Simulation summary

- Ru(0001)-p(2×2)-O (θ = 1/4, hcp sites), surface Ru atom (bonded to O and 9 Ru, and to O of the adsorbate; 1.1 Å below the adsorbate-free surface's top heavy atom; one of 2 alike) beside intact adsorbed MoO2Cl2, adsorption density 0.99 nm⁻²: RPBE ΔSCF on r2SCAN+rVV10 geometries (remark: its lab check passed, but had no case like this; at best metastable, as a reacted form is lower) core-level Ru 3d5/2 binding energy (from the Fermi level, calibrated to one measured line) 280.16 eV, core-level Ru 3d5/2 binding-energy shift (relative to the substrate's own line) 0.16 eV